When gaseous Cr(C6H6) (name: (benzene)chromium) is calculated with B2GP-PLYP-D3(BJ)//ωB97X-D3(BJ), the quintet electronic energy relative to the septet is 0.61 eV.